Sr2Au4AgSn3 (P-4m2); DFT (r2SCAN); density of states N(E) averaged over approximately E_F ± 0.4 eV: 0.361 states/eV per atom
GaRhLi2 (#216), Rh_Ga^0 center, supercell of 32 atoms; DFT (r2SCAN); density of states N(E) averaged over approximately E_F ± 0.4 eV: 0.392 states/eV per atom
IrPt5Pd4Si5 (C2), middle pair; hybrid DFT (HSE06); density of states N(E) averaged over approximately E_F ± 0.4 eV: 0.254 states/eV per atom
Ir5La2B4 (#69), V_Ir^0 center (site 1 of 3), supercell of 33 atoms; optB86b-vdW; density of states N(E) averaged over approximately E_F ± 0.4 eV: 0.280 states/eV per atom
MoNb2ZrS8 (#44), V_S^0 center (site 4 of 4), supercell of 24 atoms; r2SCAN+D3(BJ); density of states N(E) averaged over approximately E_F ± 0.4 eV: 0.554 states/eV per atom
B2 InPd, Rh_In center, doped with 6.25% rhodium; DFT (r2SCAN); density of states N(E) averaged over approximately E_F ± 0.4 eV: 0.335 states/eV per atom
Ta3S2 (#139), Hf_Ta center (10-fold site), 1 out of 15; HSE06+D3(BJ); density of states N(E) averaged over approximately E_F ± 0.4 eV: 0.349 states/eV per atom
TiRhAl5 (P4/mmm); DFT (LDA); density of states N(E) averaged over approximately E_F ± 0.4 eV: 0.407 states/eV per atom